## pseudomorphic Si0.75Ge0.25 on Si(001), Si atom (bonded to 3 Si at 2.35 to 2.50 Å; 2.0 Å from the defect's centre; 7.6 Å into the Si0.75Ge0.25 from the other interface) at a Si vacancy (charge -1; spin moment 1 μB; 7.6 Å into the Si0.75Ge0.25 from the interface) in a stack
PBEsol ΔSCF on HSE06 geometries results
remark: atoms' shifts narrowly missed their lab check; one small model of the interface; the frozen core made Si's shifts 12% too large in test molecules
contribution of initial-state effects to the silicon 2p XPS shift compared with the same atom without the defect: 0.17 eV